{"formula": "monoclinic BiSc6Sb2S3", "sg": "C2/m", "xc": "DFT-PBEsol", "longitudinal speed of sound in a polycrystal [km/s]": 5.276, "transverse speed of sound in a polycrystal [km/s]": 3.008, "elastic Debye temperature [K]": 362.7}
{"formula": "cubic ScZnIn intermetallic", "sg": "F-43m", "xc": "SevenNet-l3i5 (machine-learned potential)", "longitudinal speed of sound in a polycrystal [km/s]": 3.862, "transverse speed of sound in a polycrystal [km/s]": 1.754, "elastic Debye temperature [K]": 210.1}
{"formula": "K4SnPbSe2Te2", "sg": "Pm", "xc": "DFT-PBEsol", "longitudinal speed of sound in a polycrystal [km/s]": 2.453, "transverse speed of sound in a polycrystal [km/s]": 1.297, "elastic Debye temperature [K]": 127.1}
{"formula": "V8NiPd3", "sg": "C2/m", "xc": "DFT-PBEsol", "longitudinal speed of sound in a polycrystal [km/s]": 5.974, "transverse speed of sound in a polycrystal [km/s]": 2.734, "elastic Debye temperature [K]": 389.1}
{"formula": "CuAg2O", "sg": "C2/m", "xc": "DFT-PBEsol", "longitudinal speed of sound in a polycrystal [km/s]": 4.337, "transverse speed of sound in a polycrystal [km/s]": 1.927, "elastic Debye temperature [K]": 273.0}
{"formula": "triclinic Cd2Mg2Se2TeS", "sg": "P1", "xc": "DFT-PBEsol", "longitudinal speed of sound in a polycrystal [km/s]": 3.918, "transverse speed of sound in a polycrystal [km/s]": 1.832, "elastic Debye temperature [K]": 203.1}
{"formula": "cubic titanium platinum tin silicide (Ti4Pt4Sn3Si)", "sg": "P-43m", "xc": "DFT-PBEsol", "longitudinal speed of sound in a polycrystal [km/s]": 4.928, "transverse speed of sound in a polycrystal [km/s]": 2.529, "elastic Debye temperature [K]": 317.8}
{"formula": "Al3As2N", "sg": "Cmc21", "xc": "DFT-r2SCAN", "longitudinal speed of sound in a polycrystal [km/s]": 6.950, "transverse speed of sound in a polycrystal [km/s]": 3.933, "elastic Debye temperature [K]": 500.8}
{"formula": "Cs2AgRhCl6", "sg": "Fm-3m", "xc": "PET-OMat-S (machine-learned potential)", "longitudinal speed of sound in a polycrystal [km/s]": 3.066, "transverse speed of sound in a polycrystal [km/s]": 1.449, "elastic Debye temperature [K]": 160.9}
{"formula": "HfAuMg2", "sg": "F-43m", "xc": "SevenNet-l3i5 (machine-learned potential)", "longitudinal speed of sound in a polycrystal [km/s]": 3.435, "transverse speed of sound in a polycrystal [km/s]": 1.159, "elastic Debye temperature [K]": 145.9}
{"formula": "monoclinic Ir2As2TeSe", "sg": "P2_1", "xc": "DFT-PBEsol", "longitudinal speed of sound in a polycrystal [km/s]": 5.188, "transverse speed of sound in a polycrystal [km/s]": 2.996, "elastic Debye temperature [K]": 374.0}
{"formula": "orthorhombic AlInB2Sb4", "sg": "Pmm2", "xc": "DFT-PBEsol", "longitudinal speed of sound in a polycrystal [km/s]": 4.517, "transverse speed of sound in a polycrystal [km/s]": 2.512, "elastic Debye temperature [K]": 287.8}
{"formula": "InGaAl3Sb5", "sg": "Imm2", "xc": "DFT-PBEsol", "longitudinal speed of sound in a polycrystal [km/s]": 4.262, "transverse speed of sound in a polycrystal [km/s]": 2.382, "elastic Debye temperature [K]": 253.5}
{"formula": "orthorhombic HfNbMo intermetallic", "sg": "Imma", "xc": "DFT-PBEsol", "longitudinal speed of sound in a polycrystal [km/s]": 4.872, "transverse speed of sound in a polycrystal [km/s]": 2.341, "elastic Debye temperature [K]": 297.0}
{"formula": "cubic ZrSnPt6 intermetallic", "sg": "Fm-3m", "xc": "DFT-r2SCAN", "longitudinal speed of sound in a polycrystal [km/s]": 4.447, "transverse speed of sound in a polycrystal [km/s]": 2.214, "elastic Debye temperature [K]": 291.5}
{"formula": "B20 rhodium silicide", "xc": "DFT-PBEsol", "longitudinal speed of sound in a polycrystal [km/s]": 6.637, "transverse speed of sound in a polycrystal [km/s]": 3.352, "elastic Debye temperature [K]": 478.9}